Simulation summary

At the DFT-PBEsol level, Re on the Mn site (10-fold site) in Bi₃RhMn (C2/m, no. 12) (1 in 6) shows a ΔE_sub of 1.65 eV.

At the SevenNet-0 (machine-learned potential) level, As substituting for O (site 1 of 4) in SrAl4O7 (C2/c) (1 in 28) shows a ΔE_sub of 7.40 eV.

At the DFT-PBEsol level, Pb on the In site (site 2 of 3) in Al₂GaIn₃As₆ (Cm, no. 8) (1 in 9) shows a ΔE_sub of 1.28 eV.

At the DFT-PBEsol level, Cl on the P site in HfSc₂P₂ (P4/mbm, no. 127) (1 in 16) shows a ΔE_sub of 1.15 eV.

At the r2SCAN+rVV10 level, Ge on the Cu site in chalcopyrite CuBS₂ (1 in 8) shows a ΔE_sub of 4.26 eV.

According to r2SCAN+rVV10, Sn on the Ir site in IrCa₄O₆ (R3̄c, no. 167) (1 in 4) has a ΔE_sub of -2.45 eV.

According to HSE06+D3(BJ), Sb on the Se site (site 2 of 8) in SnZrHf₂Se₈ (P3m1, no. 156) (1 in 24) (remark: doubtful: it includes the strain energy of another functional's geometry) has a ΔE_sub of 2.73 eV.

At the r2SCAN+SOC level, Ga on the Al site (4-fold site) in Al₄NiSc (P2₁/m, no. 11) (1 in 16) shows a ΔE_sub of 0.11 eV.

According to DFT-PBEsol, Cd substituting for Pd (site 2 of 5) in ScNbPd14 (P4/mmm) (1 in 28) has a ΔE_sub of -1.11 eV.

At the DFT-PBEsol level, Ga on the Sn site in SnTi₂ (Cmcm, no. 63) (1 in 12) shows a ΔE_sub of 0.06 eV.

At the DFT (LDA) level, Se on the Te site (next to 1 Be) in Cd₄BeTe₅ (Cm, no. 8) (1 in 15) (remark: doubtful: it includes the strain energy of another functional's geometry) shows a ΔE_sub of -0.43 eV.

At the DFT-HSE06 level, C substituting for N (next to 1 Al and 3 Ga) in InGa3Al2N6 (P31m) (1 in 18) (remark: doubtful: it includes the strain energy of another functional's geometry) shows a ΔE_sub of 4.44 eV.